DFT results

[r²SCAN+rVV10] amorphous Si79B21 oxynitride with 29% N (remark: a learned potential made the glass): longitudinal acoustic velocity = 6.90 km/s, transverse sound speed cT = 4.05 km/s
[r²SCAN+rVV10] Si33B5.5Ca3.8O16.7N40.9 glass (remark: a learned potential made the glass): longitudinal acoustic velocity = 8.55 km/s, transverse sound speed cT = 4.90 km/s
[r²SCAN+rVV10] amorphous Si78B12Al10 oxide (remark: a learned potential made the glass; the cells have voids): longitudinal acoustic velocity = 5.59 km/s, transverse sound speed cT = 3.34 km/s
[r²SCAN+rVV10] Al14.5B14.1Si9.5O61.9 glass (remark: a learned potential made the glass): longitudinal acoustic velocity = 5.58 km/s, transverse sound speed cT = 3.32 km/s
[r²SCAN+rVV10] Si17.5La7.4B6.7P3.5O64.9 glass (remark: a learned potential made the glass): longitudinal acoustic velocity = 4.42 km/s, transverse sound speed cT = 2.53 km/s
[r²SCAN+rVV10] Al34.3Ba10.4B2.4O28.1N24.9 glass (remark: a learned potential made the glass): longitudinal acoustic velocity = 6.27 km/s, transverse sound speed cT = 3.44 km/s
[r²SCAN+rVV10] Si22.8Al10.4Zr4.4B2.4O33N27 glass (remark: a learned potential made the glass): longitudinal acoustic velocity = 7.78 km/s, transverse sound speed cT = 4.38 km/s
[r²SCAN+rVV10] Si24.3B10.9O64.9 glass (remark: a learned potential made the glass): longitudinal acoustic velocity = 5.35 km/s, transverse sound speed cT = 3.22 km/s
[r²SCAN+rVV10] Si17.9B14.7Zr3.2O64.2 glass (remark: a learned potential made the glass): longitudinal acoustic velocity = 4.59 km/s, transverse sound speed cT = 2.71 km/s
[r²SCAN+rVV10] B22.2Si19.7O29.1N29.1 glass (remark: a learned potential made the glass): longitudinal acoustic velocity = 7.55 km/s, transverse sound speed cT = 4.40 km/s
[r²SCAN+rVV10] Si29B7.7O50.6N12.7 glass (remark: a learned potential made the glass; the cells have voids): longitudinal acoustic velocity = 6.40 km/s, transverse sound speed cT = 3.72 km/s
[r²SCAN+rVV10] Si16.2Al11.5Ca8.1B6.8O35.5N21.8 glass (remark: a learned potential made the glass): longitudinal acoustic velocity = 6.96 km/s, transverse sound speed cT = 4.00 km/s